DFT results

ZnSeO4 (space group Cmcm, orthorhombic), temperature: 300 K by r²SCAN -> cubic forces at classical thermal displacements percent of harmonic 15, four phonon percent of heat carrying phonons scattering 11, tunnelling percent of conductivity 9
vacancy-ordered double perovskite Cs2TcCl6 (space group Fm-3m, cubic), temperature: 300 K by r2SCAN+rVV10 -> cubic forces at classical thermal displacements percent of harmonic 22, four phonon percent of heat carrying phonons scattering 15, tunnelling percent of conductivity 10
CrO(SeO4) (space group P-1, triclinic), temperature: 600 K by r²SCAN -> cubic forces at classical thermal displacements percent of harmonic 23, four phonon percent of heat carrying phonons scattering 35, tunnelling percent of conductivity 27
Ag2MgSnS4 (space group P-42m, tetragonal), temperature: 300 K by r²SCAN -> cubic forces at classical thermal displacements percent of harmonic 23, four phonon percent of heat carrying phonons scattering 32, tunnelling percent of conductivity 13
KBa4Bi3O (space group I4/mcm), at 300 K by r2SCAN+rVV10 -> cubic forces at classical thermal displacements percent of harmonic 22, four phonon percent of heat carrying phonons scattering 15, tunnelling percent of conductivity 9
Ba2Zr3O8 (space group C2/m, monoclinic), temperature: 600 K by r²SCAN -> cubic forces at classical thermal displacements percent of harmonic 21, four phonon percent of heat carrying phonons scattering 8, tunnelling percent of conductivity 19
CoAsS (space group Pmn21, orthorhombic), temperature: 600 K by r²SCAN -> cubic forces at classical thermal displacements percent of harmonic 16, four phonon percent of heat carrying phonons scattering 7, tunnelling percent of conductivity 0.00
RbCdCl3 (space group Pnma, orthorhombic), temperature: 300 K by r2SCAN+rVV10 -> cubic forces at classical thermal displacements percent of harmonic 28, four phonon percent of heat carrying phonons scattering 10, tunnelling percent of conductivity 21
cubic spinel CdCr2O4, temperature: 300 K by r2SCAN+U -> cubic forces at classical thermal displacements percent of harmonic 14, four phonon percent of heat carrying phonons scattering 3, tunnelling percent of conductivity 3
BiRhTiO6 (space group P312, trigonal), temperature: 600 K by r²SCAN -> cubic forces at classical thermal displacements percent of harmonic 23, four phonon percent of heat carrying phonons scattering 11, tunnelling percent of conductivity 15
GaRhO3 (space group R-3, rhombohedral), temperature: 600 K by r²SCAN -> cubic forces at classical thermal displacements percent of harmonic 19, four phonon percent of heat carrying phonons scattering 8, tunnelling percent of conductivity 6
La2EuS4 (space group I-42d), at 300 K by r²SCAN -> cubic forces at classical thermal displacements percent of harmonic 16, four phonon percent of heat carrying phonons scattering 4, tunnelling percent of conductivity 9
La2Hf2O5Se2 (space group I4/mmm, tetragonal), temperature: 300 K by r²SCAN -> cubic forces at classical thermal displacements percent of harmonic 15, four phonon percent of heat carrying phonons scattering 7, tunnelling percent of conductivity 3
Sr2Mg2P3 (space group C2/m, monoclinic), temperature: 300 K by r²SCAN -> cubic forces at classical thermal displacements percent of harmonic 19, four phonon percent of heat carrying phonons scattering 5, tunnelling percent of conductivity 5
LiSrFeF6 (space group P21/c), at 300 K by r2SCAN+U -> cubic forces at classical thermal displacements percent of harmonic 21, four phonon percent of heat carrying phonons scattering 11, tunnelling percent of conductivity 35
ZnGaPS (space group R3m), at 300 K by r²SCAN -> cubic forces at classical thermal displacements percent of harmonic 17, four phonon percent of heat carrying phonons scattering 10, tunnelling percent of conductivity 0.00
SrMg2Sb2 (space group P-3m1, trigonal), temperature: 600 K by r2SCAN+rVV10 -> cubic forces at classical thermal displacements percent of harmonic 28, four phonon percent of heat carrying phonons scattering 19, tunnelling percent of conductivity 3
Gd2GeCl2 (space group P-3m1, trigonal), temperature: 600 K by r2SCAN+rVV10 -> cubic forces at classical thermal displacements percent of harmonic 29, four phonon percent of heat carrying phonons scattering 11, tunnelling percent of conductivity 3
Li3FeN2 (space group Ibam, orthorhombic), temperature: 300 K by r²SCAN -> cubic forces at classical thermal displacements percent of harmonic 18, four phonon percent of heat carrying phonons scattering 7, tunnelling percent of conductivity 5
MnPdTeO6 (space group P-31c, trigonal), temperature: 600 K by r2SCAN+U -> cubic forces at classical thermal displacements percent of harmonic 19, four phonon percent of heat carrying phonons scattering 9, tunnelling percent of conductivity 6
CuSO4 (space group C2/c), at 600 K by r²SCAN -> cubic forces at classical thermal displacements percent of harmonic 19, four phonon percent of heat carrying phonons scattering 34, tunnelling percent of conductivity 21
BaSrAg2P2 (space group P-3m1), at 600 K by r2SCAN+rVV10 -> cubic forces at classical thermal displacements percent of harmonic 29, four phonon percent of heat carrying phonons scattering 19, tunnelling percent of conductivity 7
YAsS4 (space group P-1), at 300 K by r2SCAN+rVV10 -> cubic forces at classical thermal displacements percent of harmonic 18, four phonon percent of heat carrying phonons scattering 7, tunnelling percent of conductivity 4
cubic TiAl3, temperature: 300 K by r²SCAN -> cubic forces at classical thermal displacements percent of harmonic 13, four phonon percent of heat carrying phonons scattering 15, tunnelling percent of conductivity 1